First-principles data

Q: What does TPSS give for SrMoN2 (P4/nmm) (at 20 GPa)?
A: The total magnetic moment per atom is 0.20 μB/atom.

Task: estimate the PBEsol result for Fe2MnNi3B6 (Amm2).
Answer: total magnetic moment per atom 0.18 μB/atom

Q: What does SCAN give for Ba2RuSnO6 (#225) (external pressure of 6 GPa) (remark: doubtful: the run may have ended in a false, metastable or unconverged electronic or spin state)?
A: The total magnetic moment per atom is 0.00 μB/atom.

Task: estimate the PBE result for Mn3Fe2RuAs3 (Amm2) (-0.8% uniaxial strain along [100]).
Answer: total magnetic moment per atom 1.42 μB/atom

Q: What does PBE give for MnFe3 (#166)?
A: The total magnetic moment per atom is 1.76 μB/atom.

Q: What does PBE give for EuTa2O6 (P4/mmm) (-2.4% biaxial strain in the (001) plane)?
A: The total magnetic moment per atom is 0.75 μB/atom.

Q: What does PBE give for cubic perovskite thallium manganese trifluoride (cell parameters taken from KMnF3)?
A: The total magnetic moment per atom is 1.00 μB/atom.

Q: What does PBEsol give for CoFe (Imma) (+0.8% biaxial strain in the (001) plane)?
A: The total magnetic moment per atom is 2.17 μB/atom.
When unstrained CoFe (CsCl type (B2), Pm-3m) is measured, the saturation moment per atom is 2.35 μB (atomically ordered).